Computed values

We ran DFT-PBE on CoNi3B2 in Fmm2 ((001) plane strained biaxially by -0.75%) and found that its density of states N(E) averaged over approximately EF ± 0.2 eV is 0.738 states/eV per atom, its spin polarisation near the Fermi level is -15.88 %, its largest atomic spin magnetic moment is 0.653 μB, its strain energy Es is 1.488 meV atom⁻¹ and its average in-plane normal stress (+ tensile, − compressive) is -3.436 GPa.

When cubic CaAuBi is calculated with PBE+D3, the density of states N(E) averaged over approximately EF ± 0.2 eV is 0.123 states/eV per atom.

When disilicon carbide (Si2C) in P-3m1 is calculated with GFN1-xTB (tight binding), the density of states N(E) averaged over approximately EF ± 0.2 eV is 0.585 states/eV per atom.

We ran DFT (r2SCAN) on TiMoN2 in P-6m2 (at 9 GPa) and found that its density of states N(E) averaged over approximately EF ± 0.2 eV is 0.279 states/eV per atom and its mean Fermi velocity ⟨vF⟩ is 2.233 10⁵ m/s.

We ran DFT-PBE on CsCl-type HfCo (remark: doubtful) and found that its density of states N(E) averaged over approximately EF ± 0.2 eV is 0.837 states/eV per atom, its mean Fermi velocity ⟨vF⟩ is 3.683 10⁵ m/s, its spin polarisation near the Fermi level is 3.25 % and its Hill Young's modulus EH is 162.4 GPa.

When SrSn2Sb2 in P-3m1 is calculated with DFT (r2SCAN), the density of states N(E) averaged over approximately EF ± 0.2 eV is 0.497 states/eV per atom.

We ran DFT (r2SCAN) on RuWO5 in Amm2 and found that its density of states N(E) averaged over approximately EF ± 0.2 eV is 0.238 states/eV per atom.

When CaCu5 in P6/mmm ((0001) plane strained biaxially by +0.5%) is calculated with DFT-PBEsol, the density of states N(E) averaged over approximately EF ± 0.2 eV is 0.430 states/eV per atom and the average in-plane normal stress (+ tensile, − compressive) is 0.652 GPa.

When Hf2TiSe6 in R-3 is calculated with vdW-DF (remark: doubtful), the density of states N(E) averaged over approximately EF ± 0.2 eV is 0.094 states/eV per atom.

We ran MS2 on Nb2Cd3P4 in P-43m and found that its density of states N(E) averaged over approximately EF ± 0.2 eV is 0.639 states/eV per atom.

We ran PW91+SOC on AuGa2 in Fm-3m and found that its density of states N(E) averaged over approximately EF ± 0.2 eV is 0.300 states/eV per atom.

We ran DFT (r2SCAN) on Ta2Mo3Co3 in Amm2 and found that its density of states N(E) averaged over approximately EF ± 0.2 eV is 1.177 states/eV per atom.

When ordered Hf0.75Ti0.25N in Cmmm ((100) plane strained biaxially by -2%) is calculated with DFT (r2SCAN), the density of states N(E) averaged over approximately EF ± 0.2 eV is 0.337 states/eV per atom, the strain energy Es is 16.69 meV atom⁻¹ and the average in-plane normal stress (+ tensile, − compressive) is -12.12 GPa.

We ran DFT-PBEsol on Co2NiGe6 in P-3m1 (at 6 gigapascals) and found that its density of states N(E) averaged over approximately EF ± 0.2 eV is 0.267 states/eV per atom.

When Hf4NbN5 in I4/mmm is calculated with DFT-PBEsol (remark: doubtful), the density of states N(E) averaged over approximately EF ± 0.2 eV is 0.337 states/eV per atom.

When Ti5Te4 in I4/m is calculated with DFT-PBEsol, the density of states N(E) averaged over approximately EF ± 0.2 eV is 0.775 states/eV per atom.

We ran DFT-PBE on ScAu2 in I4/mmm and found that its density of states N(E) averaged over approximately EF ± 0.2 eV is 0.372 states/eV per atom, its mean Fermi velocity ⟨vF⟩ is 5.648 10⁵ m/s, its direction-averaged Drude plasma frequency is 4.487 eV, its ωp (basal plane) is 4.611 eV, its intraband plasma energy for polarisation parallel to the c axis is 4.230 eV and its orientation-averaged ρλ product is 16.22 10⁻¹⁶ Ω m².

We ran DFT-PBEsol on Ni2InSb in P2_1 (at 3 gigapascals) and found that its density of states N(E) averaged over approximately EF ± 0.2 eV is 0.446 states/eV per atom.

We ran LAK on MoAl in R-3m (fixed TiAl cell) and found that its density of states N(E) averaged over approximately EF ± 0.2 eV is 0.582 states/eV per atom and its mean Fermi velocity ⟨vF⟩ is 6.006 10⁵ m/s.

When Ba3C in P6_3/mcm is calculated with PBE+D3(BJ), the density of states N(E) averaged over approximately EF ± 0.2 eV is 0.899 states/eV per atom.

We ran DFT-PBE on ScS in Fm-3m (on the lattice of SmS) and found that its density of states N(E) averaged over approximately EF ± 0.2 eV is 0.829 states/eV per atom and its mean Fermi velocity ⟨vF⟩ is 4.997 10⁵ m/s.

When GeSc2S2Te2 in R3m is calculated with DFT (LDA), the density of states N(E) averaged over approximately EF ± 0.2 eV is 0.924 states/eV per atom.

We ran WC on W5Co in Cmmm (at 7.5 gigapascals) and found that its density of states N(E) averaged over approximately EF ± 0.2 eV is 0.900 states/eV per atom, its spin polarisation near the Fermi level is -18.38 % and its largest atomic spin magnetic moment is 1.195 μB.

We ran PBE+D3(BJ) on Ag2FBr in Amm2 (at 8 gigapascals) and found that its density of states N(E) averaged over approximately EF ± 0.2 eV is 0.039 states/eV per atom.

When TiMoIrAg in Pmm2 is calculated with DFT (LDA), the density of states N(E) averaged over approximately EF ± 0.2 eV is 0.941 states/eV per atom and the mean Fermi velocity ⟨vF⟩ is 2.860 10⁵ m/s.

When In2Ga2SbBi3 in Pm is calculated with WC (remark: doubtful), the density of states N(E) averaged over approximately EF ± 0.2 eV is 0.277 states/eV per atom.

We ran DFT (r2SCAN) on TiTaNi2Si4 in P2/m and found that its density of states N(E) averaged over approximately EF ± 0.2 eV is 0.486 states/eV per atom.

When Li2Ga in P63/mmc (on the lattice of Ti2Ga) is calculated with revPBE, the density of states N(E) averaged over approximately EF ± 0.2 eV is 0.350 states/eV per atom.

When B2 TiRu in Pm-3m is calculated with DFT-PBE, the density of states N(E) averaged over approximately EF ± 0.2 eV is 0.261 states/eV per atom, the mean Fermi velocity ⟨vF⟩ is 7.053 10⁵ m/s, the shear modulus (VRH average) is 111.4 GPa, the Hill Young's modulus EH is 285.5 GPa, the elastic constant C11 is 422.2 GPa and the elastic constant C12 is 115.5 GPa.

When L21 Ni2ZnGe (at 1.5 gigapascals) is calculated with DFT-PBE, the density of states N(E) averaged over approximately EF ± 0.2 eV is 0.515 states/eV per atom and the mean Fermi velocity ⟨vF⟩ is 5.963 10⁵ m/s.

When CuAl3 in I4/mmm is calculated with DFT-PBEsol, the density of states N(E) averaged over approximately EF ± 0.2 eV is 0.338 states/eV per atom, the mean Fermi velocity ⟨vF⟩ is 12.70 10⁵ m/s, the direction-averaged Drude plasma frequency is 10.45 eV, the ωp (basal plane) is 10.61 eV, the intraband plasma energy for polarisation parallel to the c axis is 10.13 eV and the orientation-averaged ρλ product is 6.156 10⁻¹⁶ Ω m².

We ran DFT-PBEsol on ZrMoN2 in P-6m2 and found that its density of states N(E) averaged over approximately EF ± 0.2 eV is 0.532 states/eV per atom and its mean Fermi velocity ⟨vF⟩ is 2.584 10⁵ m/s.